Simulation summary

Task: estimate the r2SCAN+rVV10 result for palladium cluster (n = 4) on a bare TiC(100) substrate (most stable structure located, not reacted with the substrate) (remark: this method missed its lab check).
Answer: energy per atom to break the cluster up completely into isolated adatoms on the surface 0.39 eV, binding energy of one atom to the rest of the adsorbed cluster, relative to an isolated adatom (positive if bound) 0.66 eV, Eb/n relative to isolated gas-phase atoms (positive = bound) 3.92 eV and energy to split into supported clusters of 2 and 2 atoms 0.72 eV

Q: What does HSE06+D3(BJ)//r2SCAN+rVV10 give for Zn_2/hydroxylated α-Al₂O₃(0001) with 15.3 μ-OH per nm² (most stable structure located, not reacted with the substrate) (remark: the same calculation in r2SCAN+rVV10 missed its lab check)?
A: The energy per atom to break the cluster up completely into isolated adatoms on the surface is 0.02 eV, the binding energy of one atom to the rest of the adsorbed cluster, relative to an isolated adatom (positive if bound) is 0.04 eV and the Eb/n relative to isolated gas-phase atoms (positive = bound) is 0.38 eV.

Task: estimate the PBEsol result for Mg_n (n = 5) on bare rutile-phase TiO₂(110) (most stable structure located, not reacted with the substrate) (remark: the same calculation in r2SCAN+rVV10 missed its lab check; a larger cell may hold a lower, longer shape; depends on the slab's thickness).
Answer: energy per atom to break the cluster up completely into isolated adatoms on the surface -0.28 eV, binding energy of one atom to the rest of the adsorbed cluster, relative to an isolated adatom (positive if bound) -0.58 eV, E/atom above the bulk metal -0.34 eV, Eb/n relative to isolated gas-phase atoms (positive = bound) 2.06 eV and energy to split into supported clusters of 3 and 2 atoms -1.01 eV

Task: estimate the PBEsol result for a 2-atom Mg cluster on bare C54-TiSi2(001) (lowest form found, unreacted with the surface) (remark: the same calculation in r2SCAN+rVV10 missed its lab check; rests on an intact structure that is metastable against reacting with the surface; the thin slab distorts; the surface is metastable, as it has a lower form).
Answer: energy per atom to break the cluster up completely into isolated adatoms on the surface 0.23 eV, binding energy of one atom to the rest of the adsorbed cluster, relative to an isolated adatom (positive if bound) 0.47 eV, E/atom above the bulk metal 0.30 eV and Eb/n relative to isolated gas-phase atoms (positive = bound) 1.41 eV

Task: estimate the PBEsol result for a 2-atom Mn cluster on bare β-Mo2N(001) (lowest form found, unreacted with the surface) (remark: the same calculation in r2SCAN+rVV10 missed its lab check).
Answer: energy per atom to break the cluster up completely into isolated adatoms on the surface 0.04 eV, binding energy of one atom to the rest of the adsorbed cluster, relative to an isolated adatom (positive if bound) 0.08 eV and Eb/n relative to isolated gas-phase atoms (positive = bound) 3.40 eV

Task: estimate the r2SCAN+rVV10 result for Mn_3 on low-temperature (α) cristobalite SiO₂(101), 4.9 F·nm⁻² (most stable structure located, not reacted with the substrate) (remark: this method missed its lab check).
Answer: energy per atom to break the cluster up completely into isolated adatoms on the surface 0.86 eV and Eb/n relative to isolated gas-phase atoms (positive = bound) 1.01 eV